Simulation summary

Task: estimate the HSEsol result for the (010) surface of Sn5HgSe6 (space group C2/m) (6.3 Å film) (remark: doubtful: this k-mesh is coarse for a metal).
Answer: E_vac − EF 4.41 eV

Q: What does DFT-PBEsol give for the (010) facet of CrCo5 (space group Cm) (4.9 Å thick layer)?
A: The E_vac − EF is 4.57 eV.

Q: What does DFT-r2SCAN give for the (110) facet of Ti5Pt4Pd (space group P4/mmm) (5.9 Å thick layer)?
A: The E_vac − EF is 3.97 eV.

Task: estimate the HSEsol result for the (10-11) surface of Ag4In (space group R-3m) (5.1 Å film).
Answer: E_vac − EF 4.20 eV